Simulation summary

r2SCAN gives HfAu [P4/nmm] a lowest optical phonon at the zone centre (negative if imaginary) of 94.29 cm⁻¹.
r2SCAN gives Co3Fe2Mn [P4/mmm] a lowest optical phonon at the zone centre (negative if imaginary) of 157.7 cm⁻¹.
rVV10 predicts that AlYCl6 [C2] has a lowest optical phonon at the zone centre (negative if imaginary) of 43.86 cm⁻¹.
HISS gives VMgO3 [Cmcm] (-1% [001] uniaxial strain) a lowest optical phonon at the zone centre (negative if imaginary) of 104.4 cm⁻¹.
HSE06 gives D022 Al3Nb a lowest optical phonon at the zone centre (negative if imaginary) of 177.9 cm⁻¹.
GAM gives Ga2AlNAs2 [Imm2] a lowest optical phonon at the zone centre (negative if imaginary) of 76.53 cm⁻¹.
r2SCAN predicts that Hg4Se3Te [R3m] (+2.4% biaxial strain in the (11-20) plane) has a lowest optical phonon at the zone centre (negative if imaginary) of 17.77 cm⁻¹.
PBEsol predicts that HfTiCN [P4mm] has a lowest optical phonon at the zone centre (negative if imaginary) of 107.0 cm⁻¹, a resistivity from phonons at 300 K (in the basal plane) of 16.09 μΩ cm, a resistivity from phonons at 300 K (along c) of 42.73 μΩ cm, an electron-phonon coupling constant λ of 0.437 and an electrons' mean free path at 300 K of 7.400 nm.
PBEsol gives ZnPb3S2Se2 [R3m] a lowest optical phonon at the zone centre (negative if imaginary) of 24.65 cm⁻¹.
PBEsol gives TiAg2Rb2Se4 [C222] (using the K2Ag2TiSe4 cell parameters) a lowest optical phonon at the zone centre (negative if imaginary) of 36.22 cm⁻¹, a mean electronic relative permittivity of 6.006 and a long-wavelength refractive index (mean over directions) of 2.451.
rigid-ion Morse (force field) gives Sc2Ca2O5 [C2/m] a lowest optical phonon at the zone centre (negative if imaginary) of 154.9 cm⁻¹.
PBEsol predicts that Ag5CaSi [P4/mmm] has a lowest optical phonon at the zone centre (negative if imaginary) of 64.45 cm⁻¹.
HSE06 gives Sn2PbSi5 [P-42m] (-2.25% uniaxial strain along [001]) a lowest optical phonon at the zone centre (negative if imaginary) of 60.14 cm⁻¹.
SevenNet-0+D3(BJ) (machine-learned potential) gives SnSbSe3 [R-3] (remark: doubtful: it relaxed to a cell whose proportions differ from the given one's by over 8%) a lowest optical phonon at the zone centre (negative if imaginary) of -39.06 cm⁻¹.
r²SCAN+D3(BJ)-ATM predicts that TiCu2BaO3Se [P1] has a lowest optical phonon at the zone centre (negative if imaginary) of 83.87 cm⁻¹, a mean electronic relative permittivity of 5.813 and a long-wavelength refractive index (mean over directions) of 2.411.
PBEsol predicts that InGaAlN3 [P3m1] (at 5 GPa) has a lowest optical phonon at the zone centre (negative if imaginary) of 89.27 cm⁻¹, a mean lattice thermal conductivity at 300 K of 71.57 W/(m K), a lattice thermal conductivity across the c axis at 300 K of 86.03 W/(m K), a lattice thermal conductivity along the c axis at 300 K of 42.63 W/(m K) and a mean lattice thermal conductivity at 300 K with a single isotope of each element of 73.71 W/(m K).
PBEsol predicts that Ir2TaMg [Fm-3m] has a lowest optical phonon at the zone centre (negative if imaginary) of 105.3 cm⁻¹.
rVV10 predicts that Au2BrI [P-421m] (pressure: 0.5 GPa) has a lowest optical phonon at the zone centre (negative if imaginary) of 22.10 cm⁻¹.
PBEsol gives YZn2Sr [Fm-3m] a lowest optical phonon at the zone centre (negative if imaginary) of 88.50 cm⁻¹ and an electrons' mean free path at 300 K of 4.385 nm.
MACE-MPA-0 (machine-learned potential) predicts that Pb5SSe2Te2 [R3m] has a lowest optical phonon at the zone centre (negative if imaginary) of 21.16 cm⁻¹.
PBEsol gives Al3PAs2 [I-4m2] (at 1 GPa) a lowest optical phonon at the zone centre (negative if imaginary) of 86.76 cm⁻¹, a mean lattice thermal conductivity at 300 K of 44.84 W/(m K), a lattice thermal conductivity across the c axis at 300 K of 48.55 W/(m K) and a mean lattice thermal conductivity at 300 K with a single isotope of each element of 44.84 W/(m K).
HSE06 gives V2HfC2 [R-3m] a lowest optical phonon at the zone centre (negative if imaginary) of 139.1 cm⁻¹.
HSE06 gives CaBaLi2As2 [P-3m1] a lowest optical phonon at the zone centre (negative if imaginary) of 74.57 cm⁻¹.
PET-OMat-S (machine-learned potential) gives Al4PAs2Sb [I-42m] a lowest optical phonon at the zone centre (negative if imaginary) of 87.14 cm⁻¹, a mean lattice thermal conductivity at 300 K of 32.18 W/(m K), a lattice thermal conductivity across the c axis at 300 K of 33.20 W/(m K), a lattice thermal conductivity along the c axis at 300 K of 30.14 W/(m K) and a mean lattice thermal conductivity at 300 K with a single isotope of each element of 32.60 W/(m K).
PBEsol gives SnSiO4 [I41/a] a lowest optical phonon at the zone centre (negative if imaginary) of 148.6 cm⁻¹, a mean electronic relative permittivity of 4.527, a long-wavelength refractive index (mean over directions) of 2.128 and a birefringence (extraordinary less ordinary index) of 0.017.
HSE06 predicts that L12 Pd3Fe has a lowest optical phonon at the zone centre (negative if imaginary) of 133.2 cm⁻¹.
PBEsol predicts that PtTa3N [Pmmm] has a lowest optical phonon at the zone centre (negative if imaginary) of 74.03 cm⁻¹.
PET-OMat-S (machine-learned potential) gives normal spinel Ga2CuO4 a lowest optical phonon at the zone centre (negative if imaginary) of 119.5 cm⁻¹.
PBEsol predicts that Ca2Na2SeTeF2 [P4mm] has a lowest optical phonon at the zone centre (negative if imaginary) of 59.92 cm⁻¹, a mean electronic relative permittivity of 4.800, a long-wavelength refractive index (mean over directions) of 2.191 and a birefringence (extraordinary less ordinary index) of -0.179.
PBEsol gives GaAl3P2Bi2 [R3m] a lowest optical phonon at the zone centre (negative if imaginary) of 26.00 cm⁻¹.
r²SCAN+rVV10 gives V3Se2 [I4/mmm] (using the V3S2 cell parameters) a lowest optical phonon at the zone centre (negative if imaginary) of 82.83 cm⁻¹.
PET-MAD-S 1.6 (machine-learned potential) gives Al7P2N3Sb2 [R3m] a lowest optical phonon at the zone centre (negative if imaginary) of -43.86 cm⁻¹.